Computed values

formula	symmetry	case	method	lowest optical phonon at the zone centre (negative if imaginary) [cm⁻¹]
SiGe7	Amm2	+1% uniaxial strain along [010]	GFN1-xTB (tight binding)	49.96